Computed values

Q: What does r2SCAN give for In2Cu2Hf2Se5S in No. 6 (uniaxial [100] strain of +1.5%)?
A: The lattice constant a is 8.868 Å, the lattice constant b is 3.800 Å, the lattice constant c is 9.211 Å, the density is 6.527 g/cm³, the mean distance to the nearest neighbour is 2.612 Å and the shortest distance from Cu to its first shell of neighbours is 2.286 Å.